DFT results

compound, space group, case, method, remark, result
HfNb2IrO8, Cmmm, "neutral Hf-on-Nb antisite, 24-atom supercell", DFT (r2SCAN), -, average outward movement of the atoms coordinating the defect site 0.053 Å; maximum host-atom displacement 0.092 Å
ScCoBN, P4/nmm, "(100) surface plane, 4.9 Å slab", DFT (LDA), -, electronic density of states near the Fermi level (within about 0.2 eV) 0.745 states/eV per atom
TaMo11Ir4, P1, far pair, hybrid DFT (HSE06), -, electronic density of states near the Fermi level (within about 0.4 eV) 0.796 states/eV per atom
Ag2Cu2Al, P3m1, -, PET-MAD-S 1.6 (machine-learned potential), -, formation energy 0.04 eV per atom
RbO8, P4/mmm, "neutral Rb vacancy, 36-atom simulation cell, O-rich chemical potentials", MACE-MPA-0 (machine-learned potential), doubtful: it includes the strain energy of another functional's geometry, ΔEf -1.85 eV
GeBi2Se4, R-3m, "neutral Se-on-Bi antisite, +0.8% biaxial strain in the (0001) plane of the ordered structure, 28-atom supercell, referenced to the pure elements", BLYP, doubtful: it includes the strain energy of another functional's geometry, ΔEf -0.76 eV
La3CoBi, I4/mcm, "Sn-for-Bi substitution, substituted fraction x = 1/6", r2SCAN+SOC, -, substitution energy E_sub 0.18 eV
La2Au3Zn4Ga, P-4m2, -, hybrid DFT (HSE06), -, electronic density of states near the Fermi level (within about 0.4 eV) 0.514 states/eV per atom